{"formula": "keutschite (AgAsCu2S4)", "case": "S_As^0 center, 40-atom cell", "xc": "HSE", "calculated E_LUMO − E_HOMO [eV]": 0.555, "net spin magnetic moment per cell [Bohr magnetons]": 1, "max. atomic spin moment ms [Bohr magnetons]": 0.132}
{"formula": "AuAgS4", "sg": "P2/c", "case": "P substituting for S (site 1 of 2), 1 in 16", "xc": "optB88-vdW", "remark": "doubtful: it includes the strain energy of another functional's geometry", "ΔE_sub [eV]": 0.67}
{"formula": "Mg2YPd3", "sg": "P4/mmm", "case": "neutral Y vacancy, 24-atom cell", "xc": "r²SCAN", "mean density of states in a window of roughly ±0.4 eV centred on EF [states/eV per atom]": 0.396}
{"formula": "Sc3Cu2", "sg": "P4/mmm", "xc": "r²SCAN", "calculated bandgap [eV]": 0.00}